First-principles data

When D022 TaNi3 (I4/mmm, tetragonal) is calculated with r2SCAN meta-GGA, the average formation energy E_f for a vacancy set is 1.86 eV.